Computed values

hybrid DFT (HSE06) predicts that the (001) surface of ScTiNi (Pnma) (11.0 Å film) has a density of states within about 0.2 eV of the Fermi energy of 0.588 states/eV per atom.

DFT (r2SCAN) gives the (100) face of Ir2Co (C2/m) (slab thickness = 4.7 Å) a density of states within about 0.2 eV of the Fermi energy of 0.965 states/eV per atom, a DOS spin polarization near EF of -20.74 % and a highest spin moment of any atom of 2.043 Bohr magnetons.

v2-sregTM gives the (001) face of Mg8PdAu2 (Immm) (slab thickness = 12.5 Å) a density of states within about 0.2 eV of the Fermi energy of 0.387 states/eV per atom.

hybrid DFT (HSE06) gives the (110) surface of Ba2SrCa (P4mm) (16.9 Å film) a density of states within about 0.2 eV of the Fermi energy of 1.160 states/eV per atom.

HISS+SOC predicts that Ir2ZnAl (Fm-3m) has a density of states within about 0.2 eV of the Fermi energy of 0.176 states/eV per atom and a mean carrier speed at the Fermi energy of 12.35 10⁵ m/s.

hybrid DFT (HSE06) predicts that the (10-10) face of WPt5 (R32) (slab thickness = 8.3 Å) has a density of states within about 0.2 eV of the Fermi energy of 0.523 states/eV per atom.

DFT (PBEsol) predicts that the (111) face of Cs2BiF6 (Fm-3m) (slab thickness = 21.5 Å) (remark: doubtful: the average over energy may be far from the value at the Fermi level itself, and can even change the other way) has a density of states within about 0.2 eV of the Fermi energy of 0.542 states/eV per atom.

HISS predicts that the (100) face of Ir5Rh4 (I4/mmm) (slab thickness = 8.1 Å) (remark: doubtful) has a density of states within about 0.2 eV of the Fermi energy of 0.763 states/eV per atom.

DFT (r2SCAN) predicts that the (100) face of Ca2Pd2Ag (Immm) (slab thickness = 6.7 Å) has a density of states within about 0.2 eV of the Fermi energy of 0.462 states/eV per atom.

OFR2 predicts that Cu (R-3m) has a density of states within about 0.2 eV of the Fermi energy of 0.310 states/eV per atom and a mean carrier speed at the Fermi energy of 9.874 10⁵ m/s.

hybrid DFT (HSE06) gives the (11-20) face of MgTi2C (R3m) (slab thickness = 7.7 Å) a density of states within about 0.2 eV of the Fermi energy of 0.402 states/eV per atom.

DFT (PBEsol) gives the (010) surface of CaMn2Bi2 (P21/m) (4.0 Å film) (remark: not the ground state) a density of states within about 0.2 eV of the Fermi energy of 0.911 states/eV per atom, a DOS spin polarization near EF of -4.03 % and a highest spin moment of any atom of 3.896 Bohr magnetons.